* Ca₃GaO in Pm-3m, #221: r²SCAN shortest Ca–O distance 2.39 angstrom, shortest Ca–Ga distance 3.37 angstrom
* Ti₂RhSn in P4/mmm, #123: r²SCAN shortest Rh–Sn distance 2.83 angstrom, closest Ti–Ti contact distance 2.83 angstrom